Computed values

## CsCl-type caesium bromide, under 3 GPa pressure
DFT-r2SCAN results
lattice constant a: 4.134 Å
density: 5.002 g/cm³
mean distance to the nearest neighbour: 3.580 Å
shortest distance from Cs to its first shell of neighbours: 3.580 Å
longest distance from Cs to its first shell of neighbours: 3.580 Å
change in volume: -12.69 %
measured: CsBr (CsCl type, Pm-3m) at ambient pressure: a = 4.296 Å, density = 4.43 g/cm³

## VTi2HfO8 (space group P-4m2)
DFT-r2SCAN results
lattice constant a: 3.821 Å
lattice constant c: 9.735 Å
density: 5.295 g/cm³
mean distance to the nearest neighbour: 1.953 Å

## CoNiSi4 (space group P4/mmm), at 6 GPa
DFT-PBEsol results
lattice constant a: 3.736 Å
lattice constant c: 5.273 Å
density: 5.189 g/cm³
mean distance to the nearest neighbour: 2.278 Å
shortest distance from Co to its first shell of neighbours: 2.274 Å
longest distance from Co to its first shell of neighbours: 2.274 Å

## Ba2TiSnO6 (space group P4/mmm), +2% biaxial strain in the (001) plane
DFT-r2SCAN results
lattice constant a: 4.156 Å
lattice constant c: 8.012 Å
density: 6.447 g/cm³
mean distance to the nearest neighbour: 2.187 Å
shortest distance from O to its first shell of neighbours: 1.932 Å
longest distance from O to its first shell of neighbours: 2.078 Å

## GaAgSeTe (space group Cc), -1.2% (001) biaxial strain
DFT-PBEsol results
lattice constant a: 8.513 Å
lattice constant b: 8.514 Å
lattice constant c: 7.197 Å
density: 5.962 g/cm³
mean distance to the nearest neighbour: 2.522 Å
shortest distance from Se to its first shell of neighbours: 2.438 Å

## Mo6CaS8 (space group R-3)
DFT-PBEsol results
lattice constant a: 9.051 Å
lattice constant c: 11.29 Å
density: 5.425 g/cm³
mean distance to the nearest neighbour: 2.421 Å
shortest distance from Mo to its first shell of neighbours: 2.383 Å
longest distance from Mo to its first shell of neighbours: 2.748 Å
measured: a = 9.19, c = 11.29 Å (rhombohedral, hexagonal axes)

## B2NP (space group R3m), +2% (0001) biaxial strain
DFT (LDA) results
lattice constant a: 2.933 Å
lattice constant c: 14.27 Å
density: 3.121 g/cm³
mean distance to the nearest neighbour: 1.687 Å
shortest distance from P to its first shell of neighbours: 1.857 Å
longest distance from P to its first shell of neighbours: 1.944 Å

## Bi3Sb5 (space group R3m), -0.75% (0001) biaxial strain
DFT-PBEsol results
lattice constant a: 8.751 Å
lattice constant c: 11.44 Å
density: 8.117 g/cm³
mean distance to the nearest neighbour: 2.953 Å
shortest distance from Sb to its first shell of neighbours: 2.919 Å
longest distance from Sb to its first shell of neighbours: 3.431 Å